Simulation summary

We ran r2SCAN on CeNiPb in Pnma and found that its theoretical density is 9.90 g/cm³, its formation energy with respect to competing phases is 56 meV/atom, its cohesive energy (E_coh) is 4.27 eV per atom and its DOS at EF is 0.97 per eV per atom. When CuPdHf4 in Cmmm is calculated with r2SCAN, the formation energy is -0.3 eV per atom. We ran HSE06 on AgLaCa2F8 in I4/mmm and found that its calculated band-gap energy is 5.5 eV. We ran r2SCAN on CaTi2SnO6 in Amm2 and found that its DOS effective mass of electrons mde is 2.65 mₑ, its hole DOS mass is 2.20 mₑ, its minimum energy separation to the next conduction band for states near the CBM is 1.04 eV, its minimum directional electron effective mass is 0.99 mₑ, its effective electron mass mn* in the direction of largest mass is 30.38 mₑ and its energy separation between the CBM and the opposite-spin conduction band edge is 0.00 eV. We ran r²SCAN+rVV10 on Cu4Sn7S16 in R3m and found that its total magnetic moment per atom is 0.0 Bohr magnetons per atom. We ran r²SCAN+U on FeV2O6 in C2/c and found that its modulus of rigidity is 18 GPa and its Young's modulus E is 49 GPa. When NiPbO3 in R3c is calculated with r²SCAN+U, the theoretical density is 8.81 g/cm³ and the formation energy with respect to competing phases is -19 meV/atom. When In2Pt3 in P63/mmc is calculated with r2SCAN, the Wulff shape elongation is 1, the ECS flatness is 1.16, the fractional area of the dominant set of symmetry-equivalent faces on the Wulff polyhedron is 36 %, the mean surface energy of the equilibrium morphology is 1.251 J m⁻², the energy of formation of a 5 nm nanocrystal is -0.398 eV per atom and the particle sphericity from the Wulff construction is 0.95.